Calculations on a lone Ru adatom on an Sb-doped Ru(0001) surface (1/4 of top-layer sites substituted) with transition-state theory on RPBE with PBEsol's prefactor (remark: not checked against measurements; functionals disagree on its spin; the added element's arrangement is assumed) yield a per-path rate constant for hopping in the lowest-barrier direction at 25 °C of 290 s⁻¹, a per-path rate constant for hopping in the lowest-barrier direction at 100 °C of 29000 s⁻¹, a per-path rate constant for hopping in the lowest-barrier direction at 250 °C of 5.4e+06 s⁻¹ and a per-path rate constant for hopping in the lowest-barrier direction at 400 °C of 9.9e+07 s⁻¹.
With PBEsol ΔSCF on r²SCAN+rVV10 geometries, we obtain for a surface N atom (bonded to H and Si, and to Ru of the adsorbate; accepting an H bond from N; 0.1 Å above the adsorbate-free surface's top heavy atom) beside the adsorbed product of the step N-H* + RuCp2 → N-Ru(C5H5)* + CpH on β-Si3N4 (0001) facet functionalized with NH2 at 6.0/nm² and NH at 6.0/nm² (surface coverage 0.67 nm⁻²) (remark: its lab check passed, but had no case like this; the product may have lower forms) a N 1s binding energy (referenced to the vacuum level of the adsorbate-free surface, calibrated to one measured line) of 400.87 eV and a N 1s core-level shift with respect to the substrate line of 0.32 eV.
With r²SCAN, we obtain for an In atom (bonded to 6 O; 4.00 Å from the defect) at an O vacancy holding one H (charge -1; as H on metal; the missing O was bonded to 3 In and 1 Zn; nearest metals In at 1.8 Å, In at 2.0 Å, Zn at 2.1 Å, In at 3.2 Å and In at 3.4 Å) in amorphous In-Zn-O with In:Zn = 2:1 (remark: not checked against measurements; a learned potential made the glass; it may ionize in a larger cell; metals trap two of the electrons, and in HSE06 such forms are almost never as stable as charge +1; includes a lasting rearrangement of the glass; without the cell's charged background, about 0.2 eV higher per unit of positive charge; with the core hole its sign may differ) an initial-state In 1s core-level shift (CLS) from the mean In binding energy in the defect-free film of -0.01 eV and an In 1s binding energy shift in the initial-state approximation, relative to the same atom without the defect of 0.03 eV.
Calculations on the reaction HF(g) → HF(surface, split or whole) on structurally rearranged fluorine-bearing amorphous HfO2 that has adsorbed 3.3 HF molecules per square nanometer (1.20 nm² surface cell) with HSE06//r²SCAN+rVV10 (remark: not checked against measurements; a rebuilt layer, which a real surface needn't reach; one patch of a glass that a learned potential made) yield an average ΔE of reaction over the coverage range from zero to the present coverage of -1.15 eV and an incremental reaction energy, averaged from 1.7 per nm² up to this coverage of -1.23 eV.
With LAK on r²SCAN geometries, we obtain for an In atom (neighbours O at 2.14, 2.14, 2.16, 2.18 and 2.24 Å; nearest metal Zn at 3.08 Å; 2.29 Å from the defect) at an O vacancy (charge +1; the missing O was bonded to 2 In, 1 Ga and 1 Zn; nearest metals Ga at 1.9 Å, Zn at 2.0 Å, In at 2.2 Å, In at 2.3 Å and Ga at 3.7 Å) in amorphous InGaZnO4 quenched at 270 K/ps (remark: a learned potential made the glass; it may ionize in a larger cell; this form is never the stable one in HSE06) a s-projected atomic spin population (PAW sphere) of 0.026 electrons, a p-orbital spin population in the atom's PAW sphere of 0.007 electrons and a net spin of d character in the atom's projector augmented-wave sphere of 0.003 electrons.
Calculations on the reaction O-[C3H9Si]* + Ru(dmpd)2 → O-Ru(dmpd)* + [C3H9Si]dmpd (Ru(dmpd)2 = bis(2,4-dimethylpentadienyl)ruthenium) at a full inhibitor layer of (dimethylamino)trimethylsilane (bound by SiMe3(NMe2) + H* → SiC3H9* + C2H7N; 0.7 per nm²) on SiOCH, modeled as methylated amorphous SiO2 with 2.8 Si-CH3 and 1.4 OH per nm² (1.45 nm² supercell) with r²SCAN+rVV10 (remark: not checked against measurements; from a constrained structure, not a true saddle; one patch of a glass that a learned potential made; the slab may have a lower form) yield a transition-state energy referenced to the reactants at infinite separation of 2.26 eV and an activation barrier from the adsorbed state of 2.92 eV.
With RPBE, we obtain for Al diffusion in the Cu bulk (remark: the same calculation in r2SCAN missed its lab check) a total activation energy for diffusion of 1.64 eV.
With transition-state theory on r²SCAN+rVV10, we obtain for the reaction C3H9Si* + H2O → C3H10OSi + H* at a full inhibitor layer of (dimethylamino)trimethylsilane (bound by SiMe3(NMe2) + H* → SiC3H9* + C2H7N; 2.7 per nm²) on amorphous Al2O3 with 7.2×10¹⁴ OH/cm² (surface cell area 1.11 nm², p = 10 Pa) (remark: this method missed its lab check on layers' densities and losses; a higher saddle may lie on the way; a lower path may exist; one patch of a glass that a learned potential made; the slab has a lower form; with estimated vibrations) a log10 of the attempt frequency for reaction from the adsorbed state in s⁻¹ at 250 °C of 12.6 and a lg(k/s⁻¹) for the reaction starting from the adsorbed state, 250 °C of -4.1.
Calculations on wurtzite AlN with 4.17% Zn and 4.17% Sn on the cation sublattice (σ = 0, single SQS configuration, Al44Zn2Sn2N48) with LDA (remark: not checked against measurements) yield an a-axis lattice parameter of 3.108 Å and a lattice constant c of 4.986 Å.
Calculations on the reaction HCl(g) → Cl(surface) + 1/2 H2(g) on NiAl(110) + 4.3 Cl/nm² (adsorbed on the bare surface) (0.92 nm² surface cell) with RPBE//r²SCAN+rVV10 (remark: r2SCAN+rVV10 missed its lab check) yield an average ΔE of reaction over the coverage range from zero to the present coverage of -0.58 eV.
Calculations on the gas-phase dissociative ionization e⁻ + HfH(NMe2)2 → HfH(NMe2)⁺ + NMe2 + 2 e⁻ with PBE0-D3(BJ)//ωB97X-D3(BJ) (remark: not checked against measurements) yield a thermodynamic threshold (T = 0 K) of 10.18 eV.
Calculations on the reaction Ir(CH2CHCHCH2)Cp(g) + 3 CH3OH(g) → Ir(s) + 9/2 C2H2(g) + 3 CO(g) + 7 H2(g) with ωB97M(2) with measured sublimation enthalpies (remark: the same calculation in ωB97M-V missed its lab check) yield an enthalpy of reaction at 298 K of 11.86 eV.
Calculations on Mo3B2 (space group P4/mbm, #127) with LAK (remark: not checked against measurements) yield a G/A (ballistic) across (001) of 0.814 ×10¹⁵ S/m², a G/A (ballistic) across (100) of 0.903 ×10¹⁵ S/m², a G/A (ballistic) across (110) of 0.870 ×10¹⁵ S/m², a G/A (ballistic) across (101) of 0.810 ×10¹⁵ S/m², a G/A (ballistic) across (111) of 0.818 ×10¹⁵ S/m² and an orientation-averaged ballistic conductance per unit area of 0.857 ×10¹⁵ S/m².
With r²SCAN, we obtain for silicon (space group Fd-3m, #227) ((110)[001] shear loading, all other σ_ij = 0) a relative volume change at 21% shear strain of -0.4 %, a relative volume change at 24.5% shear strain of -0.9 %, a relative volume change at 28% shear strain of -1.0 %, a relative volume change at 31.5% shear strain of -1.1 %, a relative volume change at 33.2% shear strain of -1.1 % and a relative volume change at 35% shear strain of -21.3 %.
With r²SCAN, we obtain for the Σ21 (541)[-111] symmetric tilt grain boundary in fcc Ag a nearest-neighbour Ag–Ag spacing (minimum) of 2.64 Å.
With ωB97M(2)//PBE0-D3(BJ), we obtain for the gas-phase reaction Al(CH3CH(CH3)O)Cl2 → AlHCl2 + CH3C(CH3)O (remark: the same calculation in ωB97M-V missed its lab check on main-group barriers; the saddle lies below the separated products) a transition-state enthalpy relative to reactants at 298 K, one step of 121.8 kJ/mol.
Calculations on Ca3Pd (space group Pnma, #62) (at the r2SCAN equilibrium geometry, lattice constants ordered c < a < b) with PBEsol + Boltzmann transport with a constant relaxation time (remark: the same calculation in r2SCAN missed its lab check on Hall coefficients for a constant mean free path; the mean Hall coefficient's sign depends on the scattering that is assumed) yield an ordinary Hall coefficient for B ∥ a and ω_cτ ≪ 1 at 295 K (R_H < 0 for electrons) of -0.552 ×10⁻¹⁰ m³/C, an ordinary R_H (B ∥ b, B → 0, 295 K) of -2.48 ×10⁻¹⁰ m³/C, a R_H (ordinary, B → 0, B ∥ c, T = 295 K, negative if electron-like) of 8.78 ×10⁻¹⁰ m³/C and an orientation-averaged normal Hall coefficient at 295 K (low field, negative for n-type conduction) of 1.92 ×10⁻¹⁰ m³/C.
Calculations on the gas-phase protolysis Ni(tmeda)Cl2 + HCOOH → Ni(tmeda)(HCOO)Cl + HCl (tmeda: tetramethylethylenediamine) with transition-state theory with Eckart tunneling on ωB97M-V//ωB97X-D3(BJ) (remark: this method missed its lab check on rates) yield a log10 of the fraction of collisions leading to reaction at 100 °C (high-pressure limit) of -7.1, a log10 of the fraction of collisions leading to reaction at 200 °C (high-pressure limit) of -6.9, a log10 of the fraction of collisions leading to reaction at 300 °C (high-pressure limit) of -6.7 and a log10 of the fraction of collisions leading to reaction at 400 °C (high-pressure limit) of -6.6.
Calculations on CH3C(a) → CH2C(a) + H(a) on the W(110) facet with harmonic transition-state theory on optB88-vdW//rev-vdW-DF2 (remark: the same calculation in rev-vdW-DF2 missed its lab check on barriers) yield a log10 of the forward rate constant in s⁻¹ at 200 °C of 6.4, a log10 of the forward rate constant in s⁻¹ at 300 °C of 7.4, a log10 of the forward rate constant in s⁻¹ at 400 °C of 8.1 and a log10 k_b (s⁻¹ per site, unit coverages) at 300 °C of 7.5.
Calculations on silicon diffusion by exchange with a vacancy in ditungsten carbide (space group P-31m, #162) (substitutional on the W site, paired with V_W) with optB86b-vdW on r²SCAN geometries (remark: not checked against measurements; activation energies built on it missed their lab check) yield an energy barrier for migration parallel to [001] of 2.75 eV, an upper bound on the 3D migration barrier of 2.94 eV and an energy of the highest solute–vacancy exchange transition state above the lowest-energy solute–vacancy pair of 2.75 eV.
Calculations on the gas-phase dissociative electron attachment e⁻ + GeMe3F → GeMe3 + F⁻ with CCSD(T)//ωB97X-D3(BJ) (remark: not checked against measurements) yield a thermodynamic threshold (T = 0 K) of 2.49 eV.
Calculations on a short-circuited CoSi2(111)/Al0.67Sc0.33N(0001)/CoSi2(111) capacitor with a wurtzite film and Si-terminated electrodes (8 cation planes thick, ordered alloy with zigzag chains of the rarer cation, fluorite-type CoSi2 strained to fit the film, abrupt single-domain model) with r²SCAN+rVV10 (remark: the same calculation in HSE06 missed its lab check; an electrode reconstructed) yield an electron injection barrier at the electrode from which the polarization points away of 0.98 eV, an n-type Schottky barrier with polarisation pointing towards the interface of 1.15 eV, a Schottky barrier for holes Φ_Bp (P away from the contact) of 2.34 eV and a p-type Schottky barrier with polarisation pointing towards the interface of 2.17 eV.
With LAK on r²SCAN geometries, we obtain for an O atom (bonded to 4 Zn; 2.69 Å from the defect) at interstitial H (charge -1; as H on metal; nearest metals Zn at 1.7 Å, Zn at 1.7 Å, In at 2.8 Å, Ga at 3.0 Å and Zn at 3.4 Å) in amorphous In-Ga-Zn-O (In:Ga:Zn = 1:1:4) (remark: such values missed their lab check; a learned potential made the glass; usually not the lowest form at this charge; the sign means little, as η is near 1) a ¹⁷O quadrupole coupling constant (C_Q) of 1.90 MHz.
Calculations on a potassium-on-gallium substitution (K_{Ga}) in alpha-gallium nitride (spin magnetic moments of 1 and 2 μB in charge states +1 and 0, respectively) with HISS (remark: the spin is unsure; may be a broken-symmetry spin state; this method missed its lab check) yield a charge-state transition level (0/1+) referenced to the VBM of 1.15 eV and a charge-state transition level (0/1+) under the CBM of 2.91 eV.
With r²SCAN-D4//ωB97X-D3(BJ), we obtain for F atom loss from gaseous RhFCl2 to form RhCl2 (remark: not checked against measurements) a BDE at 0 K of 3.34 eV.
With r²SCAN, we obtain for an aluminum interstitial (Al_{i}) in Ni5Al3 (space group Cmmm, #65) (displacing one nickel atom from its site, cell setting with b > a) (remark: may depend on the cell's size) an Ω_rel (supercell size: 192 sites) of 23.4 Å3 and a minimum interatomic distance between the defect atom and Ni of 2.49 Å.
With optB86b-vdW, we obtain for R-stacked bilayer MoS2 sliding from the AbA BcB to the AbA CaC configuration (in-plane lattice strained -4% along both axes, site letters run upward, cations lowercase and anions uppercase) (remark: the same calculation in r2SCAN+rVV10 missed its lab check; sensitive to the choice of valence shells) a Frenkel–Kontorova soliton width for a shear wall of 4.66 nm.
With r²SCAN ΔSCF on r²SCAN+rVV10 geometries, we obtain for an N atom (bonded to 3 C) of gaseous ethyldimethylamine (NEtMe2) (one molecule in free space) a N 1s binding energy (referenced to the vacuum level, calibrated to one measured line) of 404.56 eV, a shift in N 1s core ionisation energy relative to nitrogen attached to 3 H in NH3 gas of -0.96 eV, a N 1s initial-state shift vs. N bound to 3 H in NH3(g) of 0.40 eV and a N 1s BE shift due to final-state effects, referenced to N with 3 bonded H neighbors in NH3 vapor of -1.36 eV.
Calculations on the reaction SiBr2Cl2* → SiBr2Cl* + Cl* on Si-terminated tetragonal MoSi2(112) with rev-vdW-DF2 yield a silicon-chlorine distance in the activated complex (bond being broken) of 2.37 Å, an imaginary frequency of the transition state (magnitude, rigid slab) of 183 cm⁻¹, a net adsorbate charge at the transition state from Bader analysis of -0.53 e and a ZPE correction to the forward barrier of -0.05 eV.
With binary-encounter-Bethe (BEB) theory on Hartree-Fock orbitals with an ωB97M-V threshold, we obtain for gaseous Se(NHMe)2 (name: bis(methylamido)selenium) (remark: not checked against measurements) a total electron ionization (EI) cross-section maximum of 14.1 Å² and an electron energy at the peak of the ionisation cross section of 72 eV.
Calculations on a Zn atom (bonded to 4 O at 1.96 to 1.99 Å) (the lower in coupling of 2 such) in amorphous In-Zn-O with In:Zn = 1:2 (undefected host, quenched structure no. 1) with r²SCAN (remark: such values missed their lab check; a learned potential made the glass; the sign means little, as η is near 1) yield a ⁶⁷Zn NMR quadrupolar coupling parameter C_Q of 13.1 MHz and an EFG asymmetry parameter η of 0.98.
With LAK on r²SCAN geometries, we obtain for a Ga atom (bonded to 5 O; 3.88 Å from the defect) at interstitial H (charge -1; as a hydroxyl; nearest metals Ga at 2.3 Å, In at 2.6 Å, Ga at 2.7 Å, In at 3.0 Å and Ga at 3.5 Å) in amorphous In-Ga-O with In:Ga = 2:1 (remark: such values missed their lab check; a learned potential made the glass; it may ionize in a larger cell; metals trap two of the electrons, and in HSE06 such forms are almost never as stable as charge +1; includes a lasting rearrangement of the glass) a gallium-71 quadrupolar coupling C_Q of -24.5 MHz.